hydrogen-doped anatase TiO2 (I41/amd), 3.12% O-site substitution, 1.8×10²¹ cm⁻³, neutral dopants in a periodic supercell, undoped r2SCAN lattice parameters, without SOC by HSE06 on r²SCAN geometries (remark: not checked against measurements) → electron–dopant scattering potential (rms matrix element × cell volume) for states 0.66 Å⁻¹ apart and 0.12 eV from the band edge 10 eV Å³